First-principles data

1. 2H-MoSSe, neutral molybdenum-on-sulfur antisite (Mo_S), 24-atom cell, from the pure elements: DFT (LDA) (remark: doubtful: it includes the strain energy of another functional's geometry) formation energy 6.0 eV
2. LiAsSe2 (C2/m), neutral Se vacancy (6-fold site), 32-atom cell, from the pure elements: PET-OMAD-S (machine-learned potential) formation energy 1.2 eV
3. GeCr₂SiSe₆, neutral germanium-on-chromium antisite (Ge_Cr) in a sheet, 30-atom cell, from the pure elements: DFT-PBEsol (remark: doubtful: it includes the strain energy of another functional's geometry) formation energy 0.7 eV
4. Al₆Cu₂AgCo (P3m1, No. 156), neutral cobalt-on-copper antisite (Co_Cu) (next to 8 Al and 3 Co), 30-atom cell, from the pure elements: revPBE (remark: doubtful: it includes the strain energy of another functional's geometry) formation energy -0.9 eV
5. CsCl-type IrGa (Pm-3m), neutral Ga-on-Ir antisite, 32-atom cell, Ir-rich: DFT-PBE (remark: doubtful: it includes the strain energy of another functional's geometry) formation energy 2.8 eV
6. layered lithium cobaltate (R-3m, No. 166), neutral native lithium interstitial (Liᵢ), 28-atom cell, from the pure elements: vdW-DF-C09 (remark: doubtful: it includes the strain energy of another functional's geometry) formation energy 1.3 eV
7. w-boron nitride (P6₃mc, No. 186), neutral boron-site vacancy (V_B), 36-atom cell, B-rich: SevenNet-0 (machine-learned potential) formation energy 9.5 eV
8. MgZnO2 (P3m1), neutral Zn vacancy (site 3 of 3), 48-atom cell, from the pure elements: SevenNet-0+D3(BJ) (machine-learned potential) formation energy 3.9 eV
9. hexagonal pentatantalum trisilicide (P6₃/mcm, No. 193), neutral silicon-on-tantalum antisite (Si_Ta) (8-fold site), 32-atom cell, Ta-rich: PET-OMat-S (machine-learned potential) formation energy 2.9 eV
10. ordered Cs₀.₂₅Rb₀.₇₅H (Pm-3m, No. 221), neutral cesium-on-rubidium antisite (Cs_Rb), 32-atom cell, from the pure elements: PBE+D3 (remark: doubtful: it includes the strain energy of another functional's geometry) formation energy 0.0 eV
11. AlBNP (P3m1), neutral N vacancy, 36-atom cell, from the pure elements: PET-OMat-S+D3(BJ) (machine-learned potential) formation energy 3.5 eV
12. ordered Mg₀.₂Zn₀.₈Te (Cm, No. 8), neutral tellurium-site vacancy (V_Te) (site 3 of 5), 30-atom cell, from the pure elements: MACE-MPA-0 (machine-learned potential) formation energy 3.2 eV